- NbCrCo (Imma), at 6 GPa: DFT (PBEsol) (remark: without LO-TO splitting) highest phonon wavenumber at q = 0 (without LO–TO splitting) 355 cm⁻¹
- CrB-type ScSi (Cmcm): PET-OMat-S (machine-learned potential) volume per atom 18.2 Å^3/atom
- triclinic Cs2 Hf2 Hg3 S8 (No. 2): DFT (PBEsol) arithmetic mean of the Voigt and Reuss shear moduli 7.86 GPa, polycrystalline Young's modulus (Hill) 20.36 GPa, Poisson's ratio (Voigt–Reuss–Hill average) 0.295, longitudinal acoustic velocity (polycrystalline average) 2.165 km s⁻¹, shear sound speed (polycrystalline) 1.168 km s⁻¹
- monoclinic Mo1 S3 Se3 W2 (No. 8): GFN1-xTB (tight binding) (remark: doubtful: it relaxed to a cell whose proportions differ from the given one's by over 8%) volume per atom 17.9 Å^3/atom
- monoclinic Co3 Ni2 (No. 12): HSE06 hybrid DFT (remark: doubtful: the cell isn't fully relaxed) net magnetization 1.49 μB/atom [experimental value: Co0.6Ni0.4 (alloy, Fm-3m): saturation moment per atom = 1.33 μB]
- tetragonal As4 Hg1 Mg1 Si2 (No. 82): r2SCAN meta-GGA volume per atom 23.7 Å^3/atom
- tetragonal In1 Nd1 O1 Se2 (No. 129): PBEsol+SOC net magnetization 0.57 μB/atom
- chalcopyrite CdGeP2 (I-42d): SevenNet-l3i5 (machine-learned potential) (remark: without LO-TO splitting) highest phonon wavenumber at q = 0 (without LO–TO splitting) 319 cm⁻¹
- Cs2Rb2BeAsP (R3m), +2.25% biaxial strain in the (0001) plane, other dimensions held: r2SCAN+D3(BJ)-ATM (remark: doubtful) ε<sub>s</sub> 8.7
- tetragonal Al1 In1 Ti2 (No. 119): r2SCAN meta-GGA ab-plane electron-phonon resistivity at 300 K 38.33 micro-ohm cm, phonon resistivity ρ<sub>ph</sub> parallel to c at T = 300 K 27.24 micro-ohm cm, electron-phonon coupling strength λ 0.164, mean free path l<sub>e</sub> of conduction electrons at 300 K 9.281 nm
- MgZnSeTe (R3m), +0.8% biaxial strain in the (0001) plane: HSE06 hybrid DFT calculated min. direct gap 2.482 eV
- trigonal Ag1 Al1 Se2 (No. 156), under uniaxial strain of +1.5% in the [1-100] direction: PBE0 (remark: without LO-TO splitting) highest phonon wavenumber at q = 0 (without LO–TO splitting) 366 cm⁻¹
- tetragonal H1 K1 Rb2 Te1 (No. 123), under uniaxial strain of +2% in the [100] direction: r2SCAN+D3(BJ)-ATM lowest zone-center optical phonon frequency (negative if imaginary) 39.56 cm⁻¹, relative permittivity ε<sub>r</sub> (electronic contribution, averaged over directions) 3.582, directionally averaged long-wavelength refractive index 1.893
- trigonal Al1 Ru3 Ti2 (No. 164): DFT (PBEsol) calculated bandgap 0.00 eV
- tetragonal N7 Sc6 Y1 (No. 139): HSE06 hybrid DFT E<sub>f</sub> -2.02 eV per atom
- Sn4PbGeSi2 (Cm): LAK DOS near E<sub>F</sub> (about ±0.4 eV) 0.099 states/eV per atom